Ni$_{12}$Ge$_3$Se$_2$ (I$\bar{4}$m2, No. 119) was studied in r²SCAN+rVV10, where its theoretical band-gap energy equals 0.00 eV.

Within r2SCAN, Ba6Ti3Te2O18 (Cm) is found to have a theoretical band-gap energy of 2.56 eV.

Within HSE06, NaCa$_3$GaAs$_2$Te$_2$ (P2$_1$/c, No. 14) is found to have a theoretical band-gap energy of 1.90 eV.

Within HSE06, SrAlSi$_5$O$_2$N$_7$ (P1, No. 1) is found to have a theoretical band-gap energy of 4.75 eV.

Within r2SCAN, Nb$_2$Si (P6$_2$22, No. 180) is found to have a theoretical band-gap energy of 0.00 eV.

ZnBe$_3$O$_4$ (I$\bar{4}$2m, No. 121) was studied in DD-r²SCANH with spin-orbit coupling, where its theoretical band-gap energy equals 8.08 eV.

Within r2SCAN, Hf3PdPtAuAl2Sb (P3m1) is found to have a theoretical band-gap energy of 0.45 eV.

MgSnP$_2$ (P$\bar{4}$m2, No. 115) was studied in r²SCAN+rVV10, where its theoretical band-gap energy equals 1.00 eV.